Formula	Space group	Theory	Result
CeCoGa5	P4/mmm	DFT (r2SCAN)	n(Ce 5d) per atom summed over filled states 2.8; Ce 5d-band center vs. E_F (occupied states) -2.87 eV; n(Ce 4f) per atom summed over filled states 1.1; Ce 4f-band center vs. E_F (occupied states) -0.47 eV; n(Co 3d) per atom summed over filled states 8.0; Co 3d-band center vs. E_F (occupied states) -1.69 eV
NaTl₂SbCl₆	P2₁/c	r2SCAN+rVV10	n(Tl 6s) per atom summed over filled states 2.0; normalized first moment of the occupied Tl 6s projected density of states about the VBM -3.20 eV; n(Tl 6p) per atom summed over filled states 0.7; n(Sb 5s) per atom summed over filled states 2.0; normalized first moment of the occupied Sb 5s projected density of states about the VBM -6.88 eV; n(Sb 5p) per atom summed over filled states 1.9